Simulation summary

r2SCAN meta-GGA gives BaLa5Ag6 [#65] a R(450 nm) of 43 %, a R(550 nm) of 57 %, a R(633 nm) of 48 % and a R(650 nm) of 48 %. HSE06 hybrid DFT predicts that SrP3 [#12] has a computed E_g^dir of 0.96 eV and a computed band gap with SOC of 0.96 eV. r²SCAN+rVV10 shifted to the HSE06 gap gives CsYI4 [#15] a refractive index n for 589 nm light polarised at 47° to the c axis of 1.84, a refractive index n_b at 589 nm of 1.86 and a refractive index n at 25° from [100] (λ = 589 nm) of 1.86. r²SCAN+U predicts that MgZnNiMnTi4O12 [P1] has an average electron effective mass of 12.00 mₑ. r2SCAN meta-GGA predicts that RuO2F2 [#92] (remark: elastically unstable) has a theoretical density of 4.78 g/cm^3. r2SCAN meta-GGA predicts that ScZnIn2 [#63] has a 3d-projected local density of states at the Fermi level per eV per scandium atom of 0.62, a 3d-projected local density of states at the Fermi level per eV per zinc atom of 0.007, a 5s-projected local density of states at the Fermi level per eV per indium atom of 0.033 and a 5p-projected local density of states at the Fermi level per eV per indium atom of 0.20. r2SCAN meta-GGA gives SrTa2F11 [Ibam] a saturation magnetic polarisation J_s of 0.054 T and a spin polarization at the Fermi level of 100 %. r2SCAN meta-GGA predicts that Rb2EuF4 [#139] has a formation energy from the elements of -3.32 eV/atom. r2SCAN meta-GGA predicts that LaGdCu2O2Se2 [P4mm] has a shortest Gd–O bond length of 2.28 angstrom, a shortest La–O bond length of 2.37 angstrom and a shortest Cu–Se bond length of 2.49 angstrom. r2SCAN meta-GGA predicts that ScFePH [#129] has a R(450 nm) of 38 %, a R(550 nm) of 49 %, a R(633 nm) of 50 % and a R(650 nm) of 50 %. r2SCAN meta-GGA gives BaRh2Al3 [#63] a barium 5p occupation number per atom of 5.9, an occupied Ba 5p band centre relative to E_F of -13.67 eV, a rhodium 4d occupation number per atom of 8.5, an occupied Rh 4d band centre relative to E_F of -2.68 eV, an aluminum 3p occupation number per atom of 2.2 and an occupied Al 3p band centre relative to E_F of -2.93 eV. r²SCAN+rVV10 predicts that KTlGa2Br8 [#148] has an electron mass m* in the basal (ab) plane of 0.53 mₑ and an electron effective mass along c of 2.0 mₑ. HSE06 hybrid DFT gives C16H12N4O22Rb2U [P-1] a computed E_g^dir of 4.11 eV, a computed band gap with SOC of 4.02 eV and a computed lowest direct bandgap including spin-orbit interaction of 4.03 eV. r²SCAN+U predicts that MnIrO4 [#109] has a d(log moment)/d(log volume) of 2.81 and a bulk modulus of elasticity of 182 GPa. r²SCAN+rVV10 shifted to the HSE06 gap gives AgInSeS [I212121] a refractive index in the long-wavelength limit of 2.61, an electronic part of the relative permittivity (ε_el) of 6.82, a refractive index n (λ = 589 nm) of 2.79, a birefringence in the long-wavelength limit of 0.018, a Δn at 589 nm of 0.142 and a photon energy at which the direct absorption coefficient reaches 1 μm⁻¹ of 1.33 eV. r²SCAN+rVV10 gives Ca4SbNSe [#63] a mean Ca Bader volume of 14.3 Å³, a mean Sb Bader volume of 52.5 Å³, a mean N Bader volume of 18.5 Å³ and a mean Se Bader volume of 43.0 Å³.